Calculated properties

When C23H11F5O2S2 (P-1) (pressurized to 1.5 GPa) is calculated with sX-LDA, the computed direct gap Eg,dir is 1.700 eV.
We ran DFT (PBEsol) on Mg3GeO (Pm-3m) and found that its E_form is -1.12 eV atom⁻¹.